DFT-PBEsol gives C15 ZrNi2 a formation enthalpy of -0.44 eV per atom. DFT-PBEsol gives hexagonal close-packed iridium (remark: doubtful) a mean Fermi velocity ⟨vF⟩ of 5.381 10⁵ m/s. r²SCAN+D3(BJ) predicts that C2H3AgClN (space group #11) (at a pressure of 3 GPa) has a cell volume per atom of 11.5 Å³/atom. PET-OMat-S (machine-learned potential) gives Pd3Pt3Cu2 (space group #71) a S-wave velocity of the polycrystalline material of 1.975 km/s and a Debye temperature (elastic) of 271.2 K.